Simulation summary

Compound  Symmetry  System  Functional  Result
CuScHfS4  Imma  hydrogen interstitial (H_i), in the growth environment that most promotes this defect  r²SCAN with HSE06 band edges  formation energy at the VBM for charge state +1 0.82 eV; formation energy at the VBM for charge state 0 1.72 eV; formation energy at the VBM for charge state -1 2.82 eV
rock-salt BaSe  -  hydrogen interstitial (H_i), in the growth environment that most promotes this defect  r²SCAN+rVV10 with HSE06 band edges  formation energy at the VBM for charge state +1 0.31 eV; formation energy at the VBM for charge state -1 3.62 eV